Calculated properties

- WMnFeAl (space group #216): optB88-vdW volume per atom 12.5 Å^3/atom
- Ca$_2$La$_2$Ru (space group #123): mBEEF volume per atom 35.7 Å^3/atom
- PtS$_2$Cl$_6$ (space group #2): optB88-vdW (remark: without LO-TO splitting) top zone-centre optical mode 454 cm⁻¹
- Ti$_2$WPt (space group #225): PET-OMat-S (machine-learned potential) bulk modulus K 196 GPa
- CuGaSnTe$_4$ (space group #82): DFT-HSE06 mass per unit volume 5.710 g/cm³, average nearest-neighbor distance 2.644 Å, unit cell dimension a 6.067 Å, c lattice constant 12.05 Å, Ga-site bond length averaged over the 4 nearest neighbours 2.642 Å
- RhSc$_3$S$_6$ (space group #148): DFT-r2SCAN (remark: doubtful) total (electronic + ionic) dielectric constant 20.1
- ordered Cu$_2$HgSi$_{0.5}$Ge$_{0.5}$S$_4$ (space group #6), +0.5% uniaxial strain along [100]: CHGNet 0.3.0 (machine-learned potential) (remark: without LO-TO splitting) top zone-centre optical mode 351 cm⁻¹
- HgMg$_5$S$_3$Se$_3$ (space group #156): DFT-r2SCAN volume per atom 25.0 Å^3/atom
- ordered LiIn$_{0.5}$Ga$_{0.5}$Se$_2$ (space group #82), at 1.5 GPa: SevenNet-0+D3(BJ) (machine-learned potential) volume per atom 23.3 Å^3/atom
- Sr3SeTe2 (space group P-3m1): DFT-r2SCAN calculated band gap 2.15 eV
- LiHfPtIn (space group #216): LAK calculated band gap 1.14 eV
- ordered Mg$_{0.5}$Cd$_{0.5}$Se$_{0.5}$S$_{0.5}$ (space group #9): DFT-PBEsol m$_e$* 0.17 m0